First-principles data

beta-Si3N4 in P63/m, O on N's site next to Si on N's site, charge -1, spin 1/2, on the N site with 3 Si at a mean 1.74 Å and the N site with 3 Si at a mean 1.74 Å, about C1 symmetry by PBEsol on HSE06 geometries -> net unpaired spin on all nitrogen atoms combined 0.21 electrons, net unpaired spin on all oxygen atoms combined 0.07 electrons, net unpaired spin on all silicon atoms combined 0.72 electrons